Computed values

| Formula | Symmetry | System | Method | Result | measured |
|---|---|---|---|---|---|
| lanarkite (Pb₂SO₅) | - | - | MACE-MPA-0 (machine-learned potential) | formation energy -1.57 eV/atom | formation enthalpy -1182 kJ/mol (lanarkite, 298 K) |
| BaMgPF | No. 129 | (101) surface plane, film thickness 7.8 Å | r2SCAN+D4+SOC | calculated smallest direct gap 2.006 eV | - |